First-principles data

Task: estimate the r²SCAN result for ordered CsYS1.5Te0.5 in P3m1 ((0001) plane strained biaxially by -3%).
Answer: lattice parameter along the a axis 4.059 Å, length of lattice vector c 16.86 Å, mass density 4.606 g/cm3, ⟨dNN⟩ 2.973 Å, minimum distance from Y to its nearest neighbors 2.755 Å and maximum first-shell bond length around yttrium 3.025 Å

Task: estimate the HSE result for Cd3ZnSe2Te2 in R3m.
Answer: calculated band gap Eg 1.09 eV

Q: What does r2SCAN0+SOC give for NaGaS2 in I-42d?
A: The calculated smallest direct gap is 4.818 eV.

Task: estimate the PBEsol+DMFT result for Pd5CuTi2 in I4/mmm.
Answer: largest lasting magnetic moment of any d shell in the paramagnetic regime 0.511 μB, maximum instantaneous local moment of a d shell 1.653 μB and quasiparticle mass renormalization 1.393